Formula	Case	Functional	Remark	Log10 of the uptake rate on Ru(0001) over that on aminated cristobalite (150 °C)	Log10 of the uptake rate on Ru(0001) over that on aminated cristobalite (250 °C)	Log10 of the uptake rate on Ru(0001) over that on aminated cristobalite (350 °C)
bare Ru(0001) versus α-cristobalite SiO2(101) with 4.9 NH2 per nm²	initial uptake of bis(cyclopentadienyl)ruthenium with no inhibitor, precursor at 10 Pa	transition-state theory on rev-vdW-DF2//r2SCAN+rVV10 (no better than guessing on published processes)	this method missed its lab check on sticking probabilities; first steps on ideal surfaces, not a film's selectivity; the slab has a lower form; this approach missed its lab check on selectivity; uptake on Ru(0001) may be too high; uptake on aminated cristobalite may be too high	25.4	20.9	18.1